First-principles data

bare W(110) surface relative to amorphous SiO<sub>2</sub> with 4.1 OH nm⁻², initial uptake of (1,3-cyclohexadiene)(p-cymene)ruthenium with no inhibitor, precursor gas at 10 Pa | transition-state theory on optB88-vdW//r2SCAN+rVV10 (no better than guessing on published processes) (remark: r2SCAN+rVV10 missed its lab check on sticking probabilities; first steps on ideal surfaces, not a film's selectivity; one patch of a glass that a learned potential made; the limits are for a further step that takes 1 s or no time; the slab has a lower form; this approach missed its lab check on selectivity; uptake on SiO2 may be too low; uptake on W(110) may be too high) | lower limit of log10 of the uptake rate on W(110) over that on SiO2 (150 °C): 0.0 | lower limit of log10 of the uptake rate on W(110) over that on SiO2 (250 °C): 0.0 | lower limit of log10 of the uptake rate on W(110) over that on SiO2 (350 °C): 0.4 | upper limit of log10 of the uptake rate on W(110) over that on SiO2 (150 °C): 4.1 | upper limit of log10 of the uptake rate on W(110) over that on SiO2 (250 °C): 7.2 | upper limit of log10 of the uptake rate on W(110) over that on SiO2 (350 °C): 8.7